Calculated properties

compound	case	functional	remark	result
clean θ-TaN(0001) (Ta-terminated)	ordered monolayer of the amine C6H7N (R-NH2 → RNH2*, R = phenyl), Γ = 3.36 molecules nm⁻², 1/cell	rev-vdW-DF2	not checked against measurements; the uncoated surface has a lower, rebuilt form; a ring has leant over, and binds through its carbons	average reaction energy per adsorbate (uncoated surface and gas as reference, negative = favourable) -3.01 eV; area-normalised energy of reaction between the uncoated substrate and the vapour (negative when exothermic) -10.1 eV/nm²
clean AlN(10-10) surface	ordered monolayer of the phosphonic acid C4H11O3P (R-PO(OH)2 → RPO3H* + H*, R = butyl, H* on a surface anion), Γ = 2.59 molecules nm⁻², 2/cell	optB88-vdW on rev-vdW-DF2 geometries	not checked against measurements; protons moved, so the layer isn't quite the equation's product	average reaction energy per adsorbate (uncoated surface and gas as reference, negative = favourable) -7.04 eV